- α-cristobalite SiO2(101) with 4.9 single silanols per nm², reaction Zn-O-H* + InMe3 → Zn-O-InMe2* + CH4 (next cycle's ligand exchange; following O-H* + ZnMe2 → O-ZnMe* + CH4 and then O-ZnMe* + H2O → O-Zn(OH)* + CH4; the grafted Zn is bonded to one O and one OH of the surface), 1.63 nm² cell: r²SCAN+rVV10 saddle-point distance R(H···C) of the bond formed in the reaction 1.48 angstrom, saddle-point distance R(In···O) of the bond formed in the reaction 2.32 angstrom, TS bond length of the scissile O-H bond 1.18 angstrom, TS bond length of the scissile In-C bond 2.44 angstrom, transition-state ν_imag (lower bound) 1064 cm⁻¹
- H/GaN(0001), with the reaction site excluded from the H coverage, reaction H2O(g) + C2H5* → OH* + C2H6(g) (exchange with a surface group; the molecule's H atom bonds to the surface group's C atom, and the rest of the molecule stays on the surface) at a surface Ga atom, H adatoms at 0.75 per surface atom, one of them on an adjacent Ga, 1.05 nm² cell: r²SCAN+rVV10 TS distance between the H and C atoms that become bonded 1.38 angstrom, TS bond length of the O–H bond that is cleaved 1.29 angstrom, TS bond length of the Ga–C bond that is cleaved 2.19 angstrom, lower bound on the magnitude of the imaginary frequency at the transition state 1156 cm⁻¹